Simulation summary

formula & symmetry & method & average DOS within approximately ±0.2 eV of the Fermi level [states/eV per atom] \\
\hline
ZnPt$_{4}$Sc$_{5}$ & P4/mmm, no. 123 & PBEsol & 0.589 \\